r2SCAN predicts that the (211) face of RuBeSi (#107) has a surface energy of 2.33 J/m².

r2SCAN predicts that BaMgTaN3 (C2/c) has a volume of 14.6 Å³ per atom.

r2SCAN gives ScHf4C5 (I4/m) a resistivity at 300 K of 9.3 μΩ cm.

r2SCAN gives the (010) face of AgGeAsSe$_{3}$ (#9) an ionization potential of 5.41 eV.

r2SCAN predicts that ScMgPt (Cmcm) has a density of 7.85 g/cm³, a cohesive energy of 4.75 eV/atom and a states at Fermi level of 0.612 per eV per atom.

r2SCAN gives LiTi$_{6}$C$_{5}$O$_{2}$ (#166) a volume of 9.9 Å³ per atom.

r2SCAN, from the elastic constants gives ZnGa$_{2}$GeN$_{4}$ (#111) a longitudinal sound speed of a polycrystal of 7.44 km/s, a shear sound speed of a polycrystal of 4.21 km/s and a Debye temperature from the elastic constants of 612 K.

r2SCAN predicts that the (01-12) face of CaBeO$_{2}$ (#152) has an ionization potential of 5.37 eV.